r2SCAN predicts that a neutral vacant cadmium site in monoclinic CdZn2O3 (Cc) (36-atom cell) has a net spin magnetisation per cell of 1.993 μ_B and a largest local magnetic moment (spin contribution) of 0.273 μ_B.

DD-r²SCANH gives oxygen-site nitrogen (site 2 of 4) in monoclinic CaTiGe2O7 (C2) (1 in 21) a calculated largest energy gap near the Fermi level of 4.655 eV, a calculated ε(lowest unoccupied) − ε(highest occupied) of 4.655 eV, a net spin magnetisation per cell of 1 μ_B and a largest local magnetic moment (spin contribution) of 0.688 μ_B.